{"compound": "NiPt(CN)6", "space_group": "Fm-3m", "method": "r2SCAN meta-GGA", "rms displacement along one axis at 0 K (Ni) [Å]": 0.042, "rms displacement along one axis at 0 K (Pt) [Å]": 0.031, "rms displacement along one axis at 0 K (C) [Å]": 0.064, "rms displacement along one axis at 0 K (N) [Å]": 0.071}